[DFT (LDA)] Pt2Si [Fm-3m, No. 225]: DOS near EF (about ±0.2 eV) = 0.578 states/eV per atom, Fermi-surface average of vF = 5.034 10⁵ m/s
[DFT-PBEsol] MgIr2Al2 [Pmmn]: lowest zone-centre optic mode frequency (negative when imaginary) = 63.31 cm⁻¹
[MGGAC] C7H7NO2S4 [P2_1/c, No. 14], at a pressure of 2 GPa (remark: doubtful): electron band mass = 2.93 m_0
[r²SCAN-L] NaZnBiSb [I4/mmm] (remark: doubtful: it includes the strain energy of another functional's geometry): formation energy per atom = -0.18 eV atom⁻¹
[DFT-HSE06] Zn3SnCd6S2Te8 [P1, No. 1]: V/N = 31.8 Å³/atom
[WC] FeGaAl [I4mm], at 6 GPa: V/N = 12.3 Å³/atom
[DFT-PBEsol] Mn2AlSi [I4/mmm, No. 139], AFM stacking of FM (001) layers: a-axis length = 3.771 Å, lattice parameter c = 6.698 Å, calculated density = 5.751 g/cm^3, mean nearest-neighbour distance = 2.516 Å
[HSE06+D3] IAtCl2 [P-1]: a-axis length = 5.543 Å, b = 6.028 Å, lattice parameter c = 9.716 Å, calculated density = 4.338 g/cm^3, mean nearest-neighbour distance = 2.564 Å, shortest bond length from I to its first coordination sphere = 2.431 Å
[DFT-r2SCAN] Cu3Pb [R-3m, No. 166]: calculated density = 10.68 g/cm^3, mean nearest-neighbour distance = 2.613 Å, a-axis length = 5.099 Å, lattice parameter c = 24.73 Å, closest interatomic contact involving lead = 2.898 Å
[PBEsol+DMFT] Ta7Co [Pm-3, No. 200], biaxially strained by +1.5% in the (001) plane: maximum long-time d-shell magnetic moment in the paramagnetic phase = 0.211 μ_B, largest instantaneous d-shell magnetic moment = 1.559 μ_B, quasiparticle mass renormalisation = 1.068
[DD-r²SCANH] SrTlO6I [P312, No. 149], -1% uniaxial strain parallel to [1-100]: calculated E_gap = 4.58 eV
[SevenNet-l3i5 (machine-learned potential)] Ta2FeCo2 [Immm, No. 71]: formation energy per atom = -0.17 eV atom⁻¹
[mBJ] Al8P5As3 [Amm2, No. 38], keeping the Al8P5Sb3 lattice: directional harmonic mean hole mass ⟨1/mh*⟩⁻¹ = 0.364 m_0
[rev-vdW-DF2] Ga2AlAsN2 [C222_1, No. 20]: electron band mass = 0.09 m_0
[PET-MAD-S 1.6 (machine-learned potential)] Sn2GeSi5 [Imm2, No. 44]: longitudinal sound velocity vl (polycrystalline) = 5.532 km s⁻¹, transverse elastic wave velocity in the polycrystal = 3.117 km s⁻¹, Debye temperature from elastic constants = 358.1 K
[r²SCAN-L] AgHoO2 [R-3m] (remark: not the ground state): V/N = 14.3 Å³/atom
[DFT-PBEsol] NbWAgCu [Pmm2, No. 25]: lowest zone-centre optic mode frequency (negative when imaginary) = -93.23 cm⁻¹
[G0W0+BSE] CdB2O4 [I4/m, No. 87]: Eb^exc of the direct-exciton ground state = 0.730 eV, optical gap (lowest bright exciton) = 5.373 eV, 589 nm refractive index with excitonic contributions included = 1.787
[HISS] Lu2TaN3O [Immm, No. 71] (remark: without LO-TO splitting): highest phonon wavenumber at q = 0 (without LO–TO splitting) = 828 cm⁻¹
[PBEsol+DMFT] Mn2Cl2BrI [R3m], +1% uniaxial strain along [0001], other dimensions held: maximum long-time d-shell magnetic moment in the paramagnetic phase = 4.881 μ_B, largest instantaneous d-shell magnetic moment = 4.892 μ_B
[DFT-r2SCAN] UCuAs2 [P4/nmm] (remark: doubtful: it includes the strain energy of another functional's geometry): formation energy per atom = -0.66 eV atom⁻¹
[TM] Rb2NaTa3S9 [P-3m1, No. 164]: DOS near EF (about ±0.4 eV) = 0.308 states/eV per atom
[DFT-HSE06] Hg2Zn5S5Se2 [R3m, No. 160], biaxially strained by +1.6% in the (0001) plane: (0001) out-of-plane strain = -1.058 %
[DFT-HSE06] CaPd6Bi [Amm2, No. 38] (remark: doubtful: it includes the strain energy of another functional's geometry): configurational energy (P4/mmm ordering taken as zero) = -7.323 meV per atom
[r²SCAN0] InSeCl7 [P1], at 1 GPa: calculated minimum direct band gap = 5.181 eV
[CHGNet 0.3.0+D3(BJ) (machine-learned potential)] RbIBr2 [R-3m], -1.2% uniaxial strain along [0001]: V/N = 51.5 Å³/atom
[DFT-PBEsol] Ca2Co3As4 [P4mm, No. 99]: magnetization M = 0.08 μ_B/atom
[DFT-PBEsol] SiGeO4 [I-4, No. 82]: formation energy per atom = -2.19 eV atom⁻¹
[r²SCAN+D3(BJ)] fcc Rn: GH = 1.97 GPa, polycrystalline Young's modulus (Hill) = 4.92 GPa, second-order elastic constant C11 = 4.82 GPa, second-order elastic constant C12 = 2.51 GPa, second-order elastic constant C44 = 2.81 GPa
[DFT-r2SCAN] MoPO5 [C2/c, No. 15]: first-shell P bond distance (max.) = 1.535 Å
[DFT-HSE06] NbCo2 [P63/mmc], -3% biaxial strain in the (10-10) plane: DOS near EF (about ±0.4 eV) = 0.482 states/eV per atom, electron spin polarization in an energy window around EF = -0.07 %, largest single-site spin moment (m_max) = 2.182 μ_B
[DFT-HSE06] Pt5Cu3 [Cmmm]: lowest zone-centre optic mode frequency (negative when imaginary) = 65.58 cm⁻¹